Simulation summary

[r2SCAN] interstitial O near the interface of amorphous HfO2 on amorphous InGaZn4O7, 0.5 Å into the amorphous InGaZn4O7 from interface 1, bonded to 1 Ga + 1 In + 2 Zn at charge 0, bonded to 1 Ga + 1 In + 2 Zn at charge -2 (remark: one site in one model; shallow levels aren't counted; includes a wider rearrangement of the stack; the defect moves or rebonds away from this site): preferred charge state for a Fermi level at the valence band top of amorphous InGaZn4O7 = 0.00 e, stable defect charge for the Fermi level at the bottom of the conduction band of amorphous InGaZn4O7 = -2 e